First-principles data

## Ti₂CN (I4₁/amd), vacancy-assisted Na migration, ordered alloy, substitutional on the Ti site, paired with a Ti vacancy
RPBE on r2SCAN geometries results
remark: the same calculation in r2SCAN missed its lab check
extrinsic diffusion activation energy (fixed vacancy concentration): 3.96 eV

## Ti₅Si₃ (P6₃/mcm), vacancy-assisted Hf migration, substitutional on the Ti site, paired with V_Ti
optB86b-vdW on r2SCAN geometries results
remark: the same calculation in r2SCAN missed its lab check; a structure wasn't relaxed in its final electronic state
extrinsic diffusion activation energy (fixed vacancy concentration): 2.76 eV

## HfC (Fm-3m), Rh migration by the vacancy mechanism, on Hf's site, paired with a vacancy of Hf
RPBE on r2SCAN geometries results
remark: the same calculation in r2SCAN missed its lab check; a lower path may be missing
extrinsic diffusion activation energy (fixed vacancy concentration): 3.12 eV

## Ru₂Al₃ (I4/mmm), vacancy-assisted Y migration, substitutional on the Ru site, paired with V_Ru
optB86b-vdW on r2SCAN geometries results
remark: the same calculation in r2SCAN missed its lab check; an upper bound
extrinsic diffusion activation energy (fixed vacancy concentration): 2.33 eV

## TiSi (Pnma), vacancy-assisted Mo migration, Ti-site substitution plus Ti vacancy, b < c < a cell convention
optB86b-vdW on r2SCAN geometries results
remark: the same calculation in r2SCAN missed its lab check
extrinsic diffusion activation energy (fixed vacancy concentration): 3.49 eV

## Ti3SiC2 (P63/mmc), Ag migration by the vacancy mechanism, on Si's site, paired with a vacancy of Si
RPBE on r2SCAN geometries results
remark: the same calculation in r2SCAN missed its lab check
extrinsic diffusion activation energy (fixed vacancy concentration): 0.71 eV

## NbC (Fm3̄m), vacancy-assisted Pt migration, substitutional on the C site, paired with V_C
PBEsol on r2SCAN geometries results
remark: the same calculation in r2SCAN missed its lab check; the ideal crystal is unstable in this method
extrinsic diffusion activation energy (fixed vacancy concentration): 3.05 eV

## TiSi₂ (Cmcm), vacancy-assisted K migration, Si-site substitution plus Si vacancy, a < c < b cell convention
optB86b-vdW on r2SCAN geometries results
remark: the same calculation in r2SCAN missed its lab check
extrinsic diffusion activation energy (fixed vacancy concentration): 0.26 eV